{"formula": "CHCHCHCCHCO* → CCHCHCCHCO* + H* on Ir(111)", "xc": "rev-vdW-DF2", "remark": "not checked against measurements", "reaction energy (each species adsorbed separately) [eV]": 0.03}
{"formula": "gas-phase reaction AlCl2(OPh) → AlCl2 + OPh", "xc": "ωB97M(2)//PBE0-D3(BJ)", "remark": "not checked against measurements", "bond dissociation enthalpy at 298 K [kJ/mol]": 401.6}
{"formula": "AlN in the flat-layer P6_3/mmc-type hexagonal structure (planarity imposed), 8.33% of cation sites occupied by B", "case": "clamped to the wurtzite phase's (0001) plane at -3% biaxial strain, one quasi-random Al44B4N48 cell", "xc": "LDA", "remark": "not checked against measurements", "lattice constant a [Å]": 2.954, "lattice constant c [Å]": 4.914}
{"formula": "gas-phase dissociative ionization e⁻ + MoCp(CO)(NO) → Mo(CO)(NO)⁺ + Cp + 2 e⁻", "xc": "ωB97M-V//ωB97X-D3(BJ)", "remark": "not checked against measurements; the double hybrid and the other functionals disagree; spin-contaminated", "thermochemical threshold energy at 0 K [eV]": 11.46}
{"formula": "reaction VOF2(g) + e⁻ → VOF⁺(g) + F⁻(g) + e⁻", "xc": "CCSD(T)//ωB97X-D3(BJ)", "remark": "not checked against measurements; some of this molecule's thresholds have a large triples correction", "thermochemical threshold energy at 0 K [eV]": 11.12}
{"formula": "Mo((CH3)3CN)2(NH2) adsorbed on Mo/N-terminated β-Mo2N(001)", "xc": "r2SCAN+rVV10//rev-vdW-DF2", "remark": "the same calculation in rev-vdW-DF2 missed its lab check; the program warned about an electronic state", "formation energy (against Mo(s), CH4(g), NH3(g) and H2(g)) [eV]": 2.83}
{"formula": "non-crystalline Si3N4 with 4.3 surface NH2 and 4.3 surface NH per square nanometer", "case": "bis(ethylcyclopentadienyl)ruthenium adsorbed on a full inhibitor layer of dichlorodimethylsilane (bound by SiMe2Cl2 + H* → SiC2H6Cl* + HCl; 2.6 per nm²), less one molecule per cell,, 1.16 nm² cell", "xc": "r2SCAN+rVV10", "remark": "one patch of a glass that a learned potential made; the slab has a lower form", "shortest distance from the molecule's C to the surface's H [Å]": 2.31, "height of the precursor's Ru above the undisturbed layer's top heavy atom [Å]": 1.3, "net Bader charge of the adsorbed molecule [e]": 0.00}
{"formula": "bare TiN(100)", "case": "reaction RuCp2 → C10H9Ru* + H* (by C-H scission, with the H going to the surface's N; RuCp2 = bis(cyclopentadienyl)ruthenium) at a full inhibitor layer of acetylacetone (enol) (bound by Hacac → C5H7O2* + ½ H2; 3.4 per nm²), less one molecule per cell,, 1.78 nm² cell, gas at 10 Pa", "xc": "transition-state theory on r2SCAN+rVV10", "remark": "not checked against measurements; with estimated vibrations", "Arrhenius activation energy of the reaction from the adsorbed state (250 °C) [eV]": 2.13, "log10 of the prefactor of the reaction from the adsorbed state in s⁻¹ (250 °C)": 12.8, "log10 of the rate constant of the reaction from the adsorbed state in s⁻¹ (250 °C)": -7.7, "log10 of the reverse rate constant in s⁻¹ (250 °C)": 8.1, "log10 of the forward rate per site in s⁻¹, ignoring the reverse reaction (250 °C)": -15.5}